Calculated properties

crystal, symmetry, system, theory, result
hexagonal SnCs2Ge3O9, "P63/m, #176", (10-10)-oriented surface, r2SCAN, ionization potential 5.68 eV
orthorhombic palladium silicide (Pd9Si2), "Pnma, #62", -, PBEsol, ΔHf -0.48 eV/atom
orthorhombic Al2MgSiN4, "Pmn21, #31", -, HSE06, calculated band gap Eg 5.68 eV
Y3Co13B2, P6/mmm, -, r2SCAN, ΔHf -0.16 eV/atom